BeGeP2 (I-42d), at 600 K
functional: r²SCAN
ω at 50% κ$_{ph}$ accumulation: 78 cm-1
ω at 90% κ$_{ph}$ accumulation: 143 cm-1

NaTbO2 (I41/amd), at 300 K
functional: r²SCAN
ω at 50% κ$_{ph}$ accumulation: 49 cm-1
ω at 90% κ$_{ph}$ accumulation: 252 cm-1

VO$_2$F (Cc), for T = 600 K
functional: r²SCAN
ω at 50% κ$_{ph}$ accumulation: 117 cm-1
ω at 90% κ$_{ph}$ accumulation: 757 cm-1

CdV$_2$(P$_2$O$_7$)$_2$ (P-1), for T = 600 K
functional: r2SCAN+U
ω at 50% κ$_{ph}$ accumulation: 121 cm-1
ω at 90% κ$_{ph}$ accumulation: 576 cm-1